{"compound": "α-cristobalite SiO2 (101) with silanol number αOH = 4.9 nm⁻² (single silanols)", "system": "O atom (in a molecule with no bond to the surface; bonded to H and C; accepting 2 H bonds from O, donating an H bond to O) of intact adsorbed BuOH, coverage 0.61 per nm²", "method": "r2SCAN ΔSCF on r2SCAN+rVV10 geometries", "remark": "not checked against measurements", "core-level O 1s binding-energy shift (relative to O bonded to H and C in gaseous BuOH) [eV]": 0.13, "initial-state part of the O 1s shift (relative to O bonded to H and C in gaseous BuOH) [eV]": 1.36, "final-state (screening) part of the O 1s shift (relative to O bonded to H and C in gaseous BuOH) [eV]": -1.23}
{"compound": "gas-phase dissociative electron attachment e⁻ + PH2(OiPr) → PH(OiPr) + H⁻", "method": "B2GP-PLYP-D3(BJ)//ωB97X-D3(BJ)", "remark": "not checked against measurements", "thermochemical threshold at 0 K [eV]": 2.66}
{"compound": "tetragonal (P42/nmc) Hf0.5Zr0.5O2 with Gd on 6.25% of the cation sites and compensating vacancies on 1.56% of the O sites", "system": "clamped to the polar phase's (111) plane at -3% biaxial strain, in its own lowest orientation, one quasi-random Hf15Zr15Gd2O63 cell", "method": "r2SCAN+rVV10", "remark": "the tetragonal cell is distorted, and is tetragonal only on average", "volume per cation site [Å³]": 33.87, "half the trace of the in-plane stress tensor (tensile positive) [GPa]": -2.5}
{"compound": "Mo(CO)6/anatase TiO2(101) adsorption system with a bare substrate", "system": "coverage 0.86 per nm², intact", "method": "r2SCAN+rVV10", "shortest adsorbate–surface O–Ti distance [Å]": 2.58, "largest Mo-C bond length change upon adsorption [Å]": -0.026}
{"compound": "amorphous InGaZnO4 cooled from the melt at 270 K/ps", "system": "O atom (bonded to 2 Ga and 1 Zn; 3.44 Å from the defect) at interstitial H (charge -1; as a hydroxyl; nearest metals In at 2.7 Å, In at 2.8 Å, Ga at 3.2 Å, In at 3.5 Å and Zn at 3.5 Å)", "method": "HSE06 on r2SCAN geometries", "remark": "such values missed their lab check; a learned potential made the glass; it may ionize in a larger cell; metals trap two of the electrons, and in HSE06 such forms are almost never as stable as charge +1", "¹⁷O quadrupole coupling constant (C_Q) [MHz]": 5.24}
{"compound": "reaction TaCl4(OCH2CF3)(g) + e⁻ → TaCl4(g) + OCH2CF3⁻(g)", "method": "PBE0-D3(BJ)//ωB97X-D3(BJ)", "remark": "not checked against measurements", "thermochemical threshold at 0 K [eV]": 1.55}
{"compound": "bond scission of adsorbed CHC(C)O that gives CC(C)O* and H* on molybdenum (111)", "method": "optB88-vdW//rev-vdW-DF2", "remark": "the same calculation in rev-vdW-DF2 missed its lab check", "activation energy (Ea) relative to the adsorbed reactant state [eV]": 1.27}
{"compound": "gas-phase dissociative electron attachment e⁻ + ZnMe(NMe2) → Zn(NMe2)⁻ + CH3", "method": "B2GP-PLYP-D3(BJ)//ωB97X-D3(BJ)", "remark": "not checked against measurements", "thermochemical threshold at 0 K [eV]": 1.81}